Calculated properties

## the aqueous cleavage of the Si-O bond of Si(OH)3-OB(OH)2 (a cluster model of borosilicate glass) by HF with H3O⁺, 3 further explicit waters, etchant at 1 mol/L, its parts already together, associative path
ωB97M-V/SMD//B3LYP-D4 results
remark: this method missed its lab check
gas-phase electronic contribution to the activation free energy at 25 °C: -96.9 kJ/mol
solvation contribution to the Gibbs free energy of activation (implicit solvent, 25 °C): 89.8 kJ/mol
ZPE contribution to ΔG‡ at 25 °C: 9.9 kJ/mol
thermal contribution to the activation enthalpy (excluding zero-point energy) at 25 °C: -1.2 kJ/mol
entropic component of the activation free energy (−TΔS, 25 °C): 55.4 kJ/mol

## Cu_4/c-TaN(100) (clean surface, distorted cubic substrate), most stable configuration found, no reaction with the surface
RPBE results
remark: the same calculation in r2SCAN+rVV10 missed its lab check; a soft, vacancy-free slab, unlike the real crystal
binding energy per atom relative to isolated adatoms (positive = bound): 0.51 eV
single-atom removal energy, referenced to an isolated adatom on the surface: 0.91 eV
E_f/atom, referenced to the bulk metal: 0.81 eV
mean adsorption energy per atom relative to free atoms (positive = exothermic): 2.23 eV
splitting energy into 2-atom + 2-atom adsorbed clusters: 1.12 eV

## gas-phase dissociative ionization e⁻ + GeMe2(SiH3) → GeMe2⁺ + SiH3 + 2 e⁻
ωB97M-V//ωB97X-D3(BJ) results
remark: not checked against measurements
thermochemical onset at 0 K: 9.71 eV

## the reaction (CH3)2NNH2* → CH3N(CH2)NH2* + H* on Ru(0001)
harmonic transition-state theory on rev-vdW-DF2 results
remark: this method missed its lab check on barriers
log10 of the forward rate coefficient in s⁻¹ at 200 °C: 8.1
log10 of the forward rate coefficient in s⁻¹ at 300 °C: 8.9
log10 of the forward rate coefficient in s⁻¹ at 400 °C: 9.5
log₁₀(k_−1/s⁻¹), reverse step, per site with θ = 1 for each reacting adsorbate, T = 300 °C: 3.9
log10 of the fraction of gas-phase collisions with the surface that lead to reaction at 300 °C: 0.0

## bare platinum(111), reaction RuCp2 → C10H9Ru* + H* (by C-H scission; RuCp2 = bis(cyclopentadienyl)ruthenium), surface cell area 1.07 nm², p = 10 Pa
transition-state theory on rev-vdW-DF2//r²SCAN+rVV10 results
remark: this method missed its lab check on sticking probabilities; a higher saddle may lie on the way; its electronic state is in doubt; with estimated vibrations
common logarithm of the rate coefficient for the reverse process (per second) at 250 °C: 8.4
log10 of the probability of reaction per gas-surface collision at 250 °C: 0.0

## Li single atom + V_S(top) + V_S(bottom), nearest pair, in free-standing 1T-TiS2 monolayer, adatom at its binding site
r²SCAN+rVV10 results
remark: the spin state depends on the k-mesh
m_Hirshfeld(Li): 0.00 μB
spin moment of the whole cell (N↑ − N↓): 4.99 μB

## gas-phase ion-pair formation e⁻ + Rh(C4H6) → Rh⁻ + 1,3-C4H6⁺ + e⁻, ligand: butadiene
CCSD(T)//ωB97X-D3(BJ) results
remark: not checked against measurements; some of this molecule's thresholds have a large triples correction; an atom's spin-orbit lowering may be too small
thermochemical onset at 0 K: 10.05 eV

## shorted thin-film capacitor of wurtzite-structured Zn0.67Mg0.33O(0001) with Ti-terminated TiN(111) as top and bottom electrodes, rock-salt TiN contacts strained to fit a film 8 cation layers thick, ordered alloy with the less common cation in zigzag chains, single polarization domain
r²SCAN+rVV10 results
remark: not checked against measurements
average out-of-plane polar off-centering of cations relative to anions in the bulk: 0.61 angstrom

## (101)-oriented α-cristobalite SiO2 with a single-silanol surface concentration of 4.9 × 10¹⁴ cm⁻², surface O atom (bonded to Si, and to Hf of the adsorbate; 0.2 Å above the adsorbate-free surface's top heavy atom) beside the adsorbed product of the step O-H* + Hf(MeCp)2Me(OMe) → O-Hf(MeCp)2(OMe)* + CH4, adsorbate coverage of 0.61 per nm²
PBEsol ΔSCF on r²SCAN+rVV10 geometries results
remark: its lab check passed, but had no case like this; the product may have lower forms
O 1s BE (vs. E_vac of the adsorbate-free surface, one-point calibration to experiment): 536.50 eV
oxygen 1s core-electron binding energy shift (ΔCEBE) from the same level in the substrate: -1.44 eV

## a-InGaZnO (In:Ga:Zn = 1:1:2), Zn atom (bonded to 4 O; 3.67 Å from the defect) at an O vacancy (charge +2; the missing O was bonded to 1 In and 3 Zn; nearest metals In at 2.1 Å, Zn at 2.3 Å, Zn at 2.5 Å, Zn at 2.8 Å and Ga at 3.4 Å)
LAK on r²SCAN geometries results
remark: such values missed their lab check; a learned potential made the glass
⁶⁷Zn NMR quadrupolar coupling parameter C_Q: -27.3 MHz

## baddeleyite-type HfO2, Ni_i defect, charge +3, spin 1/2, about C1 symmetry, nucleus: O with 4 Hf at 2.15 to 2.27 Å, 2.62 Å from the atom with the most spin
HSE06 results
integrated p spin density inside the atomic PAW sphere: 0.043 electrons

## free-standing HfO2 slab (parent phase: polar orthorhombic Pca21, orientation: (001), cation layers: 6), polar axis c, 1×2 cell, with 2 × (OH⁻ added on the positive face and H⁺ added on the negative face), doped with 1 Al for Hf and 1 F for O per 52 Å² cell, dopants in the outermost cation layer at the polarization's positive face
one-shot HSE06 on r²SCAN+rVV10 orbitals and geometries results
remark: not checked against measurements; sensitive to the arrangement of H; the k-mesh can miss a band edge
ionization potential of the positively poled surface: 7.61 eV
VBM depth below the vacuum level of the negative polar face: 6.64 eV
electron affinity (positive polarization face): 2.29 eV
electron affinity of the negative polar surface: 1.32 eV
theoretical energy band gap (counting any surface states): 5.32 eV

## F replacing O in the TiN(001)/m-ZrO2(010)/TiN(001) stack with 5.5 additional O per square nanometre, 2.0 Å from the outermost atomic plane of the electrode at interface 1, coordinated by 1 Ti and 2 Zr, 9.2×10¹³ cm⁻²
PBEsol results
remark: one site in one model
Bader electrons gained by the electrode from the defect: 0.31
charge state of the F atom by Bader charge partitioning: -0.77 e

## amorphous InGaZnO4 (a-InGaZnO4), O atom (bonded to 1 Ga and 2 Zn; 3.58 Å from the defect) at interstitial H (charge +1; as a hydroxyl; nearest metals Zn at 2.3 Å, Zn at 2.5 Å, In at 2.5 Å, In at 2.6 Å and In at 2.8 Å)
HSE06 on r²SCAN geometries results
remark: such values missed their lab check; a learned potential made the glass
nuclear quadrupole coupling constant C_Q of ¹⁷O: 4.75 MHz

## β-Si3N4(0001) slab terminated by 6.0 NH2 and 6.0 NH per square nanometer of surface, Ru atom (in C8H10O2Ru; bonded to 6 C, and to N of the surface) of the adsorbed product of the step Ru(dmbd)(CO)3 → Ru(dmbd)(CO)2* + CO (dmbd = 2,3-dimethylbutadiene), adsorbate coverage of 0.67 per nm²
r²SCAN ΔSCF on r²SCAN+rVV10 geometries results
remark: not checked against measurements; the product may have lower forms; less sure for a transition metal in a compound
core-level Ru 3d5/2 binding-energy shift (relative to Ru bonded to 7 C in gaseous Ru(dmbd)(CO)3): -2.40 eV
initial-state part of the Ru 3d5/2 shift (relative to Ru bonded to 7 C in gaseous Ru(dmbd)(CO)3): -1.65 eV
final-state (screening) part of the Ru 3d5/2 shift (relative to Ru bonded to 7 C in gaseous Ru(dmbd)(CO)3): -0.75 eV

## B + Nb system (two neutral atoms in free space), lowest electronic state found, relative to the separated-atom limit
scalar-relativistic r²SCAN results
remark: not checked against measurements
interatomic potential energy U(r) at r = 1.5 Å: -0.299 eV
interatomic potential energy U(r) at r = 1.6 Å: -1.589 eV